DFT results

According to TASK, interstitially incorporated O close to where the SiO2 film meets the 4H-SiC(1-100) substrate (0.0 Å into the 4H-SiC from interface 2, bonded to 1 C + 1 Si at charge +1, bonded to 2 Si at charge -2) (remark: one site in one model; the defect moves or rebonds away from this site; the same calculation in HSE06 missed its lab check) has a transition level above valence band of 4H-SiC (0/-2) of 2.21 eV.
At the HISS level, interstitial C near the interface of Al2O3 on 4H-SiC(0001) (5.4 Å into the 4H-SiC from interface 2, the C face, (000-1), of 4H-SiC against Al2O3, bonded to 1 C + 2 Si at charge +2, bonded to 4 Si at charge -2) (remark: one site in one model; the defect moves or rebonds away from this site; its depth differs with its charge; the same calculation in HSE06 missed its lab check) shows a transition level above valence band of 4H-SiC (-1/-2) of 3.04 eV.